DFT results

| formula | symmetry | functional | bulk modulus B0 [GPa] |
|---|---|---|---|
| RbLiCdTe2 | I-4m2 | PET-OMAD-S (machine-learned potential) | 20 |